Computed values

- a-In–Ga–Zn–O with cation ratio In:Ga:Zn = 1:4:1, O atom (bonded to 2 Ga and 1 Zn; 3.28 Å from the defect) at an O vacancy (charge +2; the missing O was bonded to 2 Ga and 1 Zn; nearest metals Zn at 2.0 Å, Ga at 2.4 Å, Ga at 3.0 Å, Zn at 3.5 Å and In at 3.6 Å): HSE06 on r²SCAN geometries (remark: such values missed their lab check; a learned potential made the glass) quadrupole coupling C_Q of ¹⁷O 6.47 MHz
- a-In–Ga–Zn–O with cation ratio In:Ga:Zn = 2:1:2, O atom (bonded to 1 Ga and 3 Zn; 2.61 Å from the defect) at interstitial H (charge +1; as a hydroxyl; nearest metals Zn at 2.4 Å, In at 2.7 Å, In at 2.7 Å, In at 2.8 Å and Zn at 2.9 Å): LAK on r²SCAN geometries (remark: such values missed their lab check; a learned potential made the glass; the sign means little, as η is near 1) quadrupole coupling C_Q of ¹⁷O -1.89 MHz
- amorphous In-Zn-O with In:Zn = 1:2, O atom (bonded to 4 Zn; to 1 In and 2 Zn without the defect; 2.80 Å from the defect) at interstitial H (charge -1; as a hydroxyl; nearest metals Zn at 2.2 Å, Zn at 2.4 Å, Zn at 2.5 Å, In at 2.7 Å and In at 2.7 Å): HSE06 on r²SCAN geometries (remark: such values missed their lab check; a learned potential made the glass; metals trap two of the electrons, and in HSE06 such forms are almost never as stable as charge +1; includes a lasting rearrangement of the glass) quadrupole coupling C_Q of ¹⁷O 2.62 MHz
- a-In–Ga–Zn–O with cation ratio In:Ga:Zn = 10:1:1, O atom (neighbours In at 2.09 Å (which has 4 O), In at 2.11 Å (6 O), In at 2.14 Å (5 O); 2.74 Å from the defect) at interstitial H (charge -1; as H on metal; nearest metals In at 1.7 Å, In at 2.0 Å, In at 3.1 Å, In at 3.5 Å and Ga at 3.7 Å): LAK on r²SCAN geometries (remark: such values missed their lab check; a learned potential made the glass; usually not the lowest form at this charge) quadrupole coupling C_Q of ¹⁷O 3.39 MHz, field-gradient asymmetry η 0.50
- amorphous In-Ga oxide (In:Ga = 3:1), O atom (bonded to 1 In and 2 Ga at 1.85 to 2.18 Å), defect-free, quenched sample 7: r²SCAN with semicore states (remark: such values missed their lab check; a learned potential made the glass) quadrupole coupling C_Q of ¹⁷O -5.17 MHz
- amorphous In-Zn-O with In:Zn = 5:1, O atom (bonded to 4 In; 3.84 Å from the defect) at an O vacancy holding one H (charge -1; as H on metal; the missing O was bonded to 4 In; nearest metals In at 1.9 Å, In at 2.0 Å, In at 2.3 Å, In at 2.9 Å and Zn at 3.7 Å): DFT (r2SCAN) (remark: such values missed their lab check; a learned potential made the glass; it may ionize in a larger cell; metals trap two of the electrons, and in HSE06 such forms are almost never as stable as charge +1) quadrupole coupling C_Q of ¹⁷O -1.42 MHz, field-gradient asymmetry η 0.13
- a-In–Ga–Zn–O with cation ratio In:Ga:Zn = 3:2:1, O atom (bonded to 2 In, 1 Ga and 1 Zn; 3.22 Å from the defect) at interstitial H (charge -1; as H on metal; nearest metals In at 1.8 Å, In at 2.2 Å, Zn at 2.8 Å, In at 3.2 Å and Ga at 3.4 Å): HSE06 on r²SCAN geometries (remark: such values missed their lab check; a learned potential made the glass; usually not the lowest form at this charge) quadrupole coupling C_Q of ¹⁷O -2.48 MHz
- amorphous In-Ga oxide (In:Ga = 2:1), O atom (bonded to 3 In and 1 Ga at 1.91 to 2.47 Å), defect-free, quenched sample 6: r²SCAN with semicore states (remark: such values missed their lab check; a learned potential made the glass) quadrupole coupling C_Q of ¹⁷O 2.07 MHz
- amorphous In-Ga-Zn oxide (In:Ga:Zn = 4:1:1), O atom (bonded to 3 In and 1 Ga at 1.93 to 2.24 Å), defect-free, quenched sample 5: r²SCAN with semicore states (remark: such values missed their lab check; a learned potential made the glass; the sign means little, as η is near 1) quadrupole coupling C_Q of ¹⁷O 1.79 MHz
- amorphous In-Zn-O with In:Zn = 1:1, O atom (bonded to 2 In and 2 Zn; 2.69 Å from the defect) at interstitial H (charge -1; as H on metal; nearest metals Zn at 1.6 Å, In at 2.0 Å, Zn at 2.4 Å, Zn at 2.7 Å and Zn at 3.1 Å): DFT (r2SCAN) (remark: such values missed their lab check; a learned potential made the glass; usually not the lowest form at this charge; includes a lasting rearrangement of the glass) quadrupole coupling C_Q of ¹⁷O -0.68 MHz, field-gradient asymmetry η 0.84
- amorphous In-Zn-O with In:Zn = 2:1, O atom (bonded to 2 In and 2 Zn at 2.03 to 2.24 Å), non-defective cell, melt-quench realization 8: r²SCAN with semicore states (remark: such values missed their lab check; a learned potential made the glass; the sign means little, as η is near 1) quadrupole coupling C_Q of ¹⁷O 4.20 MHz
- reduced-density amorphous InGaZnO4 (ρ = 5.53 g cm⁻³), O atom (bonded to 1 In, 2 Ga and 1 Zn; 2.90 Å from the defect) at interstitial H (charge +1; as a hydroxyl; nearest metals Ga at 2.3 Å, Zn at 2.4 Å, Zn at 2.5 Å, Zn at 2.5 Å and Ga at 2.9 Å): HSE06 on r²SCAN geometries (remark: such values missed their lab check; a learned potential made the glass) quadrupole coupling C_Q of ¹⁷O -2.25 MHz
- amorphous Ga-Zn-O with Ga:Zn = 1:1, O atom (bonded to 2 Ga and 2 Zn; to 1 Ga and 2 Zn without the defect; 2.59 Å from the defect) at interstitial H (charge -1; as H on metal; nearest metals Zn at 1.6 Å, Zn at 1.8 Å, Ga at 3.1 Å, Ga at 3.2 Å and Zn at 3.3 Å): DFT (r2SCAN) (remark: such values missed their lab check; a learned potential made the glass; usually not the lowest form at this charge) quadrupole coupling C_Q of ¹⁷O -2.84 MHz, field-gradient asymmetry η 0.37
- a-In–Ga–Zn–O with cation ratio In:Ga:Zn = 2:3:1, O atom (bonded to 2 In and 2 Zn; 2.82 Å from the defect) at an O vacancy (charge 0; the missing O was bonded to 2 Ga and 1 Zn; nearest metals Ga at 1.5 Å, Zn at 1.8 Å, In at 2.5 Å, Ga at 3.0 Å and Zn at 3.2 Å): HSE06 on r²SCAN geometries (remark: such values missed their lab check; a learned potential made the glass) quadrupole coupling C_Q of ¹⁷O 4.79 MHz
- a-In–Ga–Zn–O with cation ratio In:Ga:Zn = 2:1:3, O atom (bonded to 1 In and 2 Ga; 3.11 Å from the defect) at an O vacancy (charge +2; the missing O was bonded to 2 Ga and 1 Zn; nearest metals Ga at 1.4 Å, Zn at 2.2 Å, Ga at 2.5 Å, Zn at 2.7 Å and Zn at 2.8 Å): LAK on r²SCAN geometries (remark: such values missed their lab check; a learned potential made the glass; includes a lasting rearrangement of the glass) quadrupole coupling C_Q of ¹⁷O 4.24 MHz
- amorphous In-Ga-O with In:Ga = 1:1, O atom (bonded to 1 In and 2 Ga; 3.00 Å from the defect) at interstitial H (charge -1; as H on metal; nearest metals Ga at 1.7 Å, In at 1.9 Å, Ga at 2.9 Å, Ga at 3.0 Å and In at 3.5 Å): HSE06 on r²SCAN geometries (remark: such values missed their lab check; a learned potential made the glass; usually not the lowest form at this charge) quadrupole coupling C_Q of ¹⁷O 5.43 MHz